Simulation summary

Cl-covered GaN(0001), θ = 0.75 per top Ga atom, one impact of a neutral 15 eV Ar atom, perpendicular impact 0.1 Å from the topmost atom (Cl), trajectory 0.13 Å from Cl at +2.1 Å relative to the top and 0.40 Å from Ga at the top, substrate T = 0 K by RPBE molecular dynamics (remark: not checked against measurements; one trajectory, not a mean) → largest depth attained by Ar along the inward normal from the uppermost host atom (negative above it) -3.52 angstrom, max. target-atom recoil energy 8.44 eV